formula, symmetry, method, result
orthorhombic Cu1 Pd2 Ti1, "Pmmn, no. 59", DFT-r2SCAN, DOS at the Fermi level 0.49 per eV per atom
monoclinic I4 N2 Rb5, "P2/m, no. 10", r²SCAN+rVV10 shifted to the HSE06 gap, n∞ 1.73; high-frequency dielectric constant ε∞ 2.99; n at 589 nm 1.78; static electronic birefringence 0.060; optical anisotropy Δn (589 nm) 0.083; optical absorption edge at 1 μm⁻¹ (direct transitions only) 2.79 eV